Calculated properties

L12 Pt₃Sc by DFT-r2SCAN (remark: doubtful) -> density of states within about 0.4 eV of the Fermi energy 0.612 states/eV per atom
PbHg2SeTe2 (space group Cm) by PET-MAD-S 1.6 (machine-learned potential) -> enthalpy of formation -0.30 eV atom⁻¹
In3AlO6 (space group R3), neutral O interstitial, 40-atom cell, from the pure elements by MACE-MPA-0 (machine-learned potential) -> defect formation energy 1.82 eV
BTaO₄ (space group I4₁/amd, no. 141) by DFT-PBE -> orientationally averaged electronic relative permittivity ε_r,∞ 5.177, n_∞ (orientational average) 2.275, signed birefringence (n_ε − n_ω) 0.000